Computed values

| Compound | Symmetry | System | Method | Remark | Result |
|---|---|---|---|---|---|
| bare Ir(111) | - | reaction Pt(MeCp)Me3 → C9H15Pt* + H* (dissociative adsorption), 1.02 nm² cell | rev-vdW-DF2//r2SCAN+rVV10 | r2SCAN+rVV10 missed its lab check on barriers | activation barrier (from the adsorbed state) 0.65 eV; transition-state energy (relative to the separated reactants) -0.39 eV; reverse barrier 0.95 eV; overall barrier (largest rise from any state to a later one) 0.65 eV |
| amorphous In-Ga-Zn oxide (In:Ga:Zn = 2:1:2) | - | O atom (bonded to 1 In, 1 Ga and 1 Zn; 3.11 Å from the defect) at an O vacancy (charge 0; the missing O was bonded to 2 In and 2 Zn; nearest metals Zn at 1.8 Å, In at 1.9 Å, Zn at 2.2 Å, In at 2.5 Å and In at 2.9 Å) | r²SCAN | such values missed their lab check; a learned potential made the glass; it may ionize in a larger cell | quadrupole coupling C_Q of ¹⁷O -4.33 MHz; field-gradient asymmetry η 0.61 |
| second intermediate in the aqueous cleavage of the Si-F bond of Si(OH)2F-F by acid hydrolysis with H3O⁺ | - | 3 further explicit waters, etchant at 1 mol/L, associative path; at this point: adduct | ωB97M-V/SMD//B3LYP-D4 | - | Si-F Wiberg bond order (bond to the leaving group) 0.50; intrinsic atomic orbital charge on the central Si 1.98 e; intrinsic atomic orbital charge on the leaving F -0.65 e |
| HfO2 | Pca21 | F on O's site next to interstitial H, in its lowest form at each charge | HSE06 | the pair may not be bound; not checked against measurements | change in formation energy at a hydrostatic volume change of -1.5% (charge +2, Fermi level at the valence band top) 59 meV; change in formation energy at a hydrostatic volume change of +1.5% (charge +2, Fermi level at the valence band top) -72 meV; change in formation energy at -2% biaxial strain in the (001) plane (charge +2, Fermi level at the valence band top) 140 meV; change in formation energy at +2% biaxial strain in the (001) plane (charge +2, Fermi level at the valence band top) -139 meV; change in formation energy at -1% strain under uniaxial stress along [100] (charge +2, Fermi level at the valence band top) 60 meV; change in formation energy at +1% strain under uniaxial stress along [100] (charge +2, Fermi level at the valence band top) -60 meV |
| adlayer of RuCp on Al-terminated RuAl(100) | - | lateral cell area: 1.07 nm² | RPBE//rev-vdW-DF2 | not checked against measurements; at best metastable in rev-vdW-DF2; a forced packing, past saturation | mean formation energy per adsorbate (4.7 per nm², against Ru(s), CH4(g) and H2(g)) 7.34 eV |
| MoNi3 | Pmmn | in the setting with a < b | r2SCAN+SOC + Boltzmann transport | the same calculation in r2SCAN missed its lab check | phonon-limited resistivity at 373 K (along a) 62.9 μΩ cm; phonon-limited resistivity at 373 K (along b) 13.1 μΩ cm; phonon-limited resistivity at 373 K (along c) 81.3 μΩ cm; phonon-limited resistivity at 373 K (averaged over directions) 28.7 μΩ cm |
| 2H-AlN | - | B at the Al position, charge state 0, defect concentration 1×10²⁰ cm⁻³, orientational average | HSE06 (partly with r2SCAN force constants) + T-matrix and Boltzmann transport | the same calculation in r2SCAN missed its lab check | lattice thermal conductivity at 300 K (free paths limited by boundaries to 20 nm) 31.6 W/(m K); lattice thermal conductivity at 300 K (free paths limited by boundaries to 100 nm) 76.9 W/(m K); lattice thermal conductivity at 300 K (free paths limited by boundaries to 1000 nm) 160 W/(m K) |
| Si(001) with an overlayer of HfO2 | - | model's 7 O atoms bonded to one Hf and one Si in the amorphous HfO2 in a stack | PBEsol on HSE06 geometries | atoms' shifts narrowly missed their lab check; one small model of the interface | mean initial-state O 1s binding-energy shift (relative to the mean line inside the amorphous HfO2) -0.13 eV; lowest initial-state O 1s binding-energy shift (relative to the mean line inside the amorphous HfO2) -0.21 eV; highest initial-state O 1s binding-energy shift (relative to the mean line inside the amorphous HfO2) -0.05 eV |
| L12 YPd3 | Pm-3m | r2SCAN structure | HSE06 + Boltzmann transport with a constant relaxation time | the same calculation in r2SCAN missed its lab check on Hall coefficients for a constant mean free path | ordinary weak-field Hall coefficient at 295 K (negative if electron-like) 0.795 ×10⁻¹⁰ m³/C |
| dissociation of adsorbed Ti(C2H4)(CH3)Cl2 into adsorbed Ti(CH3)Cl2 and C2H4 on the Al-terminated Al3Ti(110) surface | - | - | optB88-vdW//rev-vdW-DF2 | the same calculation in rev-vdW-DF2 missed its lab check | activation barrier from the adsorbed reactant 0.54 eV |
| reaction 1/2 [CoCl2]2(g) + 3 Si2Cl6(g) → CoSi(s) + 5 SiCl4(g) | - | - | r2SCAN+rVV10//rev-vdW-DF2 | this method missed its lab check, putting depositions too far uphill | electronic reaction energy -3.26 eV; reaction free energy with each gas at 1 bar (200 °C) -3.82 eV; reaction free energy with each gas at 1 bar (300 °C) -3.91 eV; reaction free energy with each gas at 1 bar (400 °C) -4.00 eV |
| H/Si(110) (H-capped everywhere but the reacting site) | - | band of the Si-H stretch of SiH bonded to Ge and two Si (one mode per cell) at the reacting site after the step GeH3* → GeH* + H2(g) (at two bonded surface atoms (Ge-GeH3 and Ge-H)), A_cell = 1.3 nm² | rev-vdW-DF2 | the product may have lower forms | harmonic wavenumber 2095 cm-1 |